Within r2SCAN+D3(BJ), Ca<sub>3</sub>YPt<sub>4</sub> (I4/mmm, #139) (+0.75% uniaxial strain along [001]) is found to have a DOS near E<sub>F</sub> (about ±0.2 eV) of 0.299 states/eV per atom, a strain energy of 0.328 meV/atom and a stress along the uniaxial loading direction (positive for tension) of 0.715 GPa.
Al<sub>4</sub>Si<sub>2</sub>SeS (P1, #1) was studied in HSE06, where its computed band gap equals 0.7 eV.
Sn<sub>6</sub>AlGaN<sub>2</sub> (Amm2, #38) was studied in LDA (remark: doubtful: it includes the strain energy of another functional's geometry), where its ΔH<sub>f</sub> equals 0.2 eV atom⁻¹.
Within TM, TaNbMn<sub>2</sub>Ni<sub>4</sub> (P4/mmm, #123) (+1% uniaxial strain along [001]) is found to have a DOS near E<sub>F</sub> (about ±0.2 eV) of 0.678 states/eV per atom, a spin polarisation of the electronic states near the Fermi level of -42.13 % and a largest atomic spin magnetic moment of 2.489 Bohr magnetons.
Within r²SCAN, In<sub>3</sub>P<sub>2</sub>As (I4/mmm, #139) is found to have a ΔH<sub>f</sub> of -0.1 eV atom⁻¹.
Pd<sub>3</sub>Cu<sub>3</sub>Au<sub>2</sub> (Cmmm, #65) (+2% biaxial strain in the (001) plane, other dimensions held) was studied in SevenNet-l3i5 (machine-learned potential), where its strain energy equals 10.91 meV/atom and its average in-plane stress (σ<sub>xx</sub> + σ<sub>yy</sub>)/2 (tensile > 0) equals 5.589 GPa.
Within optB88-vdW, r-BN (R3m, #160) (at 3 GPa) (remark: doubtful) is found to have a hole effective mass m<sub>h</sub>* harmonically averaged over directions of 0.924 m0.
MgSb<sub>2</sub>O<sub>6</sub> (P-31m, #162) was studied in MACE-MPA-0 (machine-learned potential), where its wavenumber of the lowest-lying optical phonon at the Brillouin zone centre (negative if imaginary) equals 120.7 cm-1.
Ga4BAs4Sb (R3m) was studied in PET-MAD-S 1.6 (machine-learned potential), where its ΔH<sub>f</sub> equals -0.2 eV atom⁻¹.
Within PBEsol, Mg3Zn3S4Se2 (P3m1) (-2% uniaxial strain along [1-100]) is found to have a V/N of 22 Å³ per atom.
Cu4Pb2SeSTe4 (Cm) was studied in PBEsol, where its ΔH<sub>f</sub> equals -0.1 eV atom⁻¹.
Cd3HgSeS3 (Amm2) was studied in GW (G0W0 from r2SCAN), where its computed band gap equals 1.1 eV.
Within MS1, Mn<sub>5</sub>Au<sub>3</sub> (P4/mmm, #123) (remark: not the ground state) is found to have a DOS near E<sub>F</sub> (about ±0.2 eV) of 0.514 states/eV per atom, a spin polarisation of the electronic states near the Fermi level of -33.27 % and a largest atomic spin magnetic moment of 4.055 Bohr magnetons.
Within HSE06, Mo<sub>2</sub>RhNi (P4/mmm, #123) is found to have an elastic stiffness coefficient c<sub>13</sub> of 195.2 GPa, an elastic stiffness coefficient c<sub>33</sub> of 432.6 GPa, an elastic stiffness coefficient c<sub>44</sub> of 173.1 GPa, a polycrystalline Poisson's ratio ν (Hill average) of 0.292, a polycrystalline P-wave velocity of 6.529 km s⁻¹ and a polycrystalline shear wave velocity of 3.537 km s⁻¹.
HfS<sub>2</sub> (Pa-3, #205) was studied in rev-vdW-DF2, where its ΔH<sub>f</sub> equals -1.5 eV atom⁻¹.
Within PBEsol, Ti3Co2Cu (P-3m1) is found to have a DOS near E<sub>F</sub> (about ±0.2 eV) of 1.086 states/eV per atom, a spin polarisation of the electronic states near the Fermi level of 16.45 % and a largest atomic spin magnetic moment of 0.476 Bohr magnetons.